DFT results

Calculations on an O atom (bonded to C and Si, and to Ga of the surface; one of 2 alike) of intact adsorbed Si(OEt)4 on clean GaAs(110) (areal coverage of 0.74 per square nanometer) with HSE06 ΔSCF on r2SCAN+rVV10 geometries (remark: not checked against measurements) yield an O 1s core-level shift relative to O bonded to C and Si in gas-phase TEOS of 0.50 eV.